At the ωB97M-V/SMD//B3LYP-D4 level, the aqueous cleavage of the Mo-O bond of MoO2(OH)-OMoO2OH (a cluster model of MoO3) by acetic acid (3 further explicit waters, etchant at 1 mol/L, a path on which the metal first binds the new group) (remark: this method missed its lab check; rough, as its top isn't a saddle; B3LYP-D4 and ωB97M-V disagree, so the saddle may be misplaced; the metal has fewer neighbors than in many solids, so may react far more easily than its film; the metal may hold too few waters; ωB97M-V's barriers on metals are below measured ones; forms with a further bridge, which can be much lower, were left out) shows a ΔG‡ at 25 °C (maximum rise in G from the reactants or any prior minimum) of 67.3 kJ mol⁻¹ and a log10(k_Eyring/s⁻¹) per bond at 25 °C with 1 mol/L etchant of 1.0.

At the PBE0-D3(BJ)/SMD//B3LYP-D4 level, the aqueous oxidation of the Si-Si bond of Si(SiH3)F2-SiH3 (a cluster model of silicon) by Cl2 (3 further explicit waters, etchant at 1 mol/L, multistep oxidation) (remark: this method missed its lab check) shows a ΔG‡ at 25 °C (maximum rise in G from the reactants or any prior minimum) of 64.8 kJ mol⁻¹ and a log10(k_Eyring/s⁻¹) per bond at 25 °C with 1 mol/L etchant of 1.4.

At the LC-ωPBE-D3(BJ)/SMD//B3LYP-D4 level, F⁻-induced Si–O bond scission in the SiO₂ model cluster Si(OH)₃-OSi(OH)₃ in water (4 additional explicit H₂O, etchant at 1 mol L⁻¹, associative reaction path) (remark: this method missed its lab check) shows a ΔG‡ at 25 °C (maximum rise in G from the reactants or any prior minimum) of 64.1 kJ mol⁻¹ and a log10(k_Eyring/s⁻¹) per bond at 25 °C with 1 mol/L etchant of 1.6.

According to r2SCAN-D4/SMD//B3LYP-D4, the aqueous cleavage of the Ge-S bond of Ge(OH)3-SGeH3 (a cluster model of sulfur-passivated germanium) by water (pure water, 3 explicit water molecules added, associative alternative to the lowest pathway identified) (remark: this method missed its lab check) has a ΔG‡ at 25 °C (maximum rise in G from the reactants or any prior minimum) of 76.5 kJ mol⁻¹.

At the ωB97M-V/SMD//B3LYP-D4 level, the aqueous cleavage of the Al-N bond of [Al(OH)3-NH2]⁻ (a cluster model of AlN in an alkali) by HF2⁻ (3 further explicit waters, etchant at 1 mol/L, a path on which the metal first binds the new group) (remark: this method missed its lab check; continuum solvation is poor at so high a charge; the metal has fewer neighbors than in many solids, so may react far more easily than its film; the metal may hold too few waters; ωB97M-V's barriers on metals are below measured ones) shows a ΔG‡ at 25 °C (maximum rise in G from the reactants or any prior minimum) of 12.6 kJ mol⁻¹ and a log10(k_Eyring/s⁻¹) per bond at 25 °C with 1 mol/L etchant of 10.6.

According to ωB97M-V/C-PCM//B3LYP-D4, the aqueous-phase scission of the Si-C linkage by OH⁻ in the SiF₃-CH₃ cluster representing an organosilicate low-κ dielectric (4 extra explicit H2O, [etchant] = 1 M, associative alternative to the lowest pathway found) (remark: this method missed its lab check) has a ΔG‡ at 25 °C (maximum rise in G from the reactants or any prior minimum) of 133.2 kJ mol⁻¹.

At the ωB97M-V/C-PCM//B3LYP-D4 level, Si-Si dimer bond cleavage by aqueous OH⁻ at SiH-Si in the H-terminated nine-atom Si(100) cage cluster model of silicon (3 additional explicit H₂O, etchant at 1 mol L⁻¹, associative reaction path) (remark: this method missed its lab check) shows a ΔG‡ at 25 °C (maximum rise in G from the reactants or any prior minimum) of 42.8 kJ mol⁻¹ and a log10(k_Eyring/s⁻¹) per bond at 25 °C with 1 mol/L etchant of 5.3.

According to ωB97M-V/SMD//B3LYP-D4, the aqueous cleavage of the Si-O bond of Si(OSiH3)3-OH (a cluster model of SiO2) by HF with H3O⁺ (3 further explicit waters, etchant at 1 mol/L, its parts already together, associative path) (remark: this method missed its lab check) has a ΔG‡ at 25 °C (maximum rise in G from the reactants or any prior minimum) of 71.9 kJ mol⁻¹ and a log10 of the reaction rate per bond in 1/s from the Eyring equation at 25 °C with the preassociated etchant complex at 1 M of 0.2.

According to r2SCAN-D4/SMD//B3LYP-D4, the Ge–H bond-breaking reaction of SiGe with HF in aqueous media (cluster model: Ge(SiH₃)₂F–H) (3 additional explicit waters, etchant concentration 1 mol/L, direct mechanism with no adduct formation, alternative to the lowest-energy path located) (remark: this method missed its lab check; ωB97M-V's barriers for Ge and SiGe are far above those from measured etch rates) has a ΔG‡ at 25 °C (maximum rise in G from the reactants or any prior minimum) of 101.6 kJ mol⁻¹.

At the r2SCAN-D4/SMD//B3LYP-D4 level, the aqueous cleavage of the Ti-N bond of Ti(OH)3-NH2 (a cluster model of the oxidised surface of a nitride of Ti) by HO2⁻ (keeping its O-O bond) (3 further explicit waters, etchant at 1 mol/L, a path on which the metal first binds the new group) (remark: this method missed its lab check; the metal has fewer neighbors than in many solids, so may react far more easily than its film; the metal may hold too few waters; ωB97M-V's barriers on metals are below measured ones) shows a ΔG‡ at 25 °C (maximum rise in G from the reactants or any prior minimum) of 35.5 kJ mol⁻¹ and a log10(k_Eyring/s⁻¹) per bond at 25 °C with 1 mol/L etchant of 6.6.

According to PBE0-D3(BJ)/SMD//B3LYP-D4, the splitting of Si(OH)₂F-OH at its Si-O bond by HF₂⁻ dissolved in water (3 additional explicit H₂O, etchant at 1 mol L⁻¹, associative reaction path) (remark: this method missed its lab check) has a ΔG‡ at 25 °C (maximum rise in G from the reactants or any prior minimum) of 32.9 kJ mol⁻¹ and a log10(k_Eyring/s⁻¹) per bond at 25 °C with 1 mol/L etchant of 7.0.

According to PBE0-D3(BJ)/SMD//B3LYP-D4, the aqueous cleavage of the Si-O bond of Si(OH)F2-OSi(OH)3 (a cluster model of SiO2) by HF2⁻ with NH4⁺ (3 further explicit waters, etchant at 1 mol/L, its parts already together, a second alternative to the lowest path found, associative path) (remark: this method missed its lab check) has a ΔG‡ at 25 °C (maximum rise in G from the reactants or any prior minimum) of 34.1 kJ mol⁻¹.